| crystal | system | theory | remark | E_onset (O K-edge, σ = 0.25 Mb) [eV] | centre of gravity of the oxygen K-edge X-ray absorption spectrum over 528–548 eV [eV] | O K-edge NEXAFS peak position (1st of 3) [eV] | O K-edge absorption peak energy (2nd of 3 peaks) [eV] | energy of the 3rd of 3 peaks in the O K-edge XAS spectrum [eV] |
|---|---|---|---|---|---|---|---|---|
| low-density amorphous structure of InGaZnO4 at 5.53 grams per cubic centimetre | O atom (neighbours Ga at 1.80 Å (which has 4 O), Zn at 1.95 Å (4 O), In at 2.08 Å (3 O); 1.72 Å from the defect) at an O vacancy (charge 0; the missing O was bonded to 3 In and 1 Ga; nearest metals In at 2.2 Å, Ga at 2.2 Å, In at 2.4 Å, In at 2.8 Å and In at 3.0 Å), broadening of 1 eV, energy axis shifted so the ZnO peak matches experiment | r²SCAN with a full core hole | such values missed their lab check; a learned potential made the glass | 531.84 | 538.65 | 534.6 | 536.2 | 543.1 |